PbSe₂Sn (P4/mmm, #123) by SCAN (remark: doubtful: it includes the strain energy of another functional's geometry) → PbSe–SnSe mixing energy (Fm3̄m endmembers as reference) 6.395 meV atom⁻¹